First-principles data

## 4H-SiC [P6_3mc], S_C–Ti_Si center, 4H polytype, charge +1, spin 1/2, on the quasi-cubic site of C and the quasi-cubic site of Si, about Cs symmetry, nucleus: Si with 3 C at 1.84 to 1.85 Å and 1 S at 2.17 Å, 3.78 Å from the atom with the most spin, mean of 2 alike
DD-PBE0 on HSE06 geometries results
remark: not fully relaxed; the isotropic part lacks core polarization
Fermi-contact hyperfine coupling a for silicon-29: -17.7 MHz
silicon-29 dipolar hyperfine coupling constant (A∥ − A_iso)/2: -1.46 MHz

## Si, Rh_i defect, charge +1, spin 1, about Td symmetry, nucleus: Si with 4 Si at 2.33 to 2.40 Å and 1 Rh at 2.48 Å, 2.48 Å from the atom with the most spin, mean of 4 alike
HSE06 results
remark: the isotropic part lacks core polarization
Fermi-contact hyperfine coupling a for silicon-29: -9.03 MHz
silicon-29 dipolar hyperfine coupling constant (A∥ − A_iso)/2: 4.00 MHz